* TlCu2VO4 (P-42_1c), species: O2: DFT (r2SCAN) energy given off on taking up O2 3.05 eV per molecule, mass that the first step takes up as O2 3.1 %
* TaNF (Pmmn): the learned potential PET-MAD, at its own relaxed structure and not DFT's volume, as a learned potential alone relaxes it 13.12 Å³ per atom, formation energy, as a learned potential alone relaxes it -2.033 eV per atom, energy above rivals, as a learned potential alone relaxes it 139 meV per atom
* Fe4BeP (I422): DFT (r2SCAN) net magnetic moment 1.55 μB per atom
* BaCuB2O5 (Pmmm): DFT (r2SCAN) formation energy -2.35 eV per atom
* U3ZrN4S2 (P-3m1): DFT (PBEsol) energy to lift an f electron into the empty bands, in the Hubbard-I limit 4.1 eV
* Re2MnB2 (P4/mbm): DFT (r2SCAN) net magnetic moment 0.00 μB per atom
* ZrSi2 (Cmcm): DFT (PBE) density 4.86 g/cm³, energy above competing phases -34 meV/atom, cohesive energy 5.77 eV/atom, states at Fermi level 0.23 per eV per atom [measured: density 4.91 g/cm³ (C49, calculated from X-ray cell)]
* CoCrF6 (I4/m): r2SCAN+U density 3.59 g/cm³, energy above competing phases 24 meV/atom
* LiMnCrSe2 (P-4m2): DFT (r2SCAN) density 4.22 g/cm³, energy above competing phases 91 meV/atom, cohesive energy 3.54 eV/atom
* Rb2PdBr5 (P4/mmm): HSEsol computed band gap 1.04 eV
* TaMn4Co10Ge5 (I4/m): DFT (r2SCAN) density 9.41 g/cm³, energy above competing phases 54 meV/atom, cohesive energy 4.61 eV/atom, states at Fermi level 0.20 per eV per atom
* YAcNi2O5 (P4/mmm): r2SCAN linear response, mean field mean-field Néel temperature by linear response 663 K
* Cr2F5 (Cmmm): DFT (PBE) formation energy -2.45 eV per atom
* BaMg3Se4 (I-42m): HSEsol volume 26.5 Å³ per atom
* Li4CrN3 (Ibca): hybrid DFT (HSE06) computed band gap 0.97 eV
* K2PbMnSe4 (I-42m): DFT (r2SCAN) formation energy -0.93 eV per atom